First-principles data

r2SCAN+rVV10 predicts that the band of the antisymmetric N-C stretch of CH3 bonded to N (mixed with the rock of CH3 bonded to N; the higher in wavenumber of 2 such; one mode per cell) at the reacting site after the step O-H* + HfCp(NMe2)3 → O-Hf(C5H5)(NMe2)2* + HNMe2 on α-cristobalite SiO2(101) slab bearing 4.9 single silanols (≡Si-OH) per square nanometer of surface (cell covering 1.6 square nanometres) (remark: the product may have lower forms) has a relative contribution of the named vibration to the band of 74 %.